Simulation summary

The neutral point defect C_{i} in AlTa6Ge (Pm-3) (supercell of 32 atoms) was studied in r²SCAN, where its largest displacement magnitude among host-lattice atoms equals 0.390 Å. Within r²SCAN, a neutral Ir interstitial in Fr3IrF6 (Fm-3m) (30-atom cell) is found to have a largest displacement magnitude among host-lattice atoms of 0.616 Å. The neutral point defect H_{i} in Pt7Ir (Fm-3m) (supercell of 32 atoms) was studied in r²SCAN, where its largest displacement magnitude among host-lattice atoms equals 0.094 Å. The neutral point defect H_{i} in Mo2WTi3B4 (Amm2) (supercell of 30 atoms) was studied in r²SCAN, where its largest displacement magnitude among host-lattice atoms equals 0.066 Å. Within r²SCAN, the neutral point defect Y_{i} in Ni2Y5As (Fmmm) (supercell of 32 atoms) is found to have a largest displacement magnitude among host-lattice atoms of 0.721 Å. Within r²SCAN, the neutral point defect Fe_{i} in Fe2Y3Ge7 (P2/m) (supercell of 24 atoms) is found to have a largest displacement magnitude among host-lattice atoms of 0.343 Å. Within r²SCAN, the neutral point defect C_{i} in Al2Zr3HfC2 (P3m1) (supercell of 32 atoms) is found to have a largest displacement magnitude among host-lattice atoms of 0.132 Å. Within r²SCAN, the neutral point defect Va_{O} (site 7 of 8) in Fe4La3CaO12 (Pm) (supercell of 40 atoms) is found to have a largest displacement magnitude among host-lattice atoms of 0.184 Å. Within GGA-PBEsol, the neutral point defect Sb_{i} in C1b MnNiSb (supercell of 24 atoms) is found to have a largest displacement magnitude among host-lattice atoms of 2.391 Å. Within r²SCAN, a neutral O interstitial in TiPt (P4/mmm) (32-atom cell) is found to have a largest displacement magnitude among host-lattice atoms of 0.297 Å. The neutral point defect B_{i} in GaPd14Cr (P4/mmm) (supercell of 32 atoms) was studied in r²SCAN, where its largest displacement magnitude among host-lattice atoms equals 0.090 Å. The neutral point defect Va_{Mn} in Al2Mn2YC (P4/mmm) (supercell of 24 atoms) was studied in r²SCAN, where its largest displacement magnitude among host-lattice atoms equals 0.436 Å. The neutral point defect Ag_{i} in Ag6La2Ca (P6/mmm) (supercell of 27 atoms) was studied in r²SCAN, where its largest displacement magnitude among host-lattice atoms equals 1.350 Å. Within r²SCAN, the neutral point defect Li_{i} in TlHgRbCl6 (P312) (supercell of 27 atoms) is found to have a largest displacement magnitude among host-lattice atoms of 0.357 Å. The neutral point defect H_{i} in ZrHfCTe (P6_3mc) (supercell of 32 atoms) was studied in r²SCAN, where its largest displacement magnitude among host-lattice atoms equals 0.238 Å. Within r²SCAN, the neutral point defect Va_{O} (site 2 of 6) in AlGaIn2O6 (P1) (supercell of 30 atoms) is found to have a largest displacement magnitude among host-lattice atoms of 0.855 Å.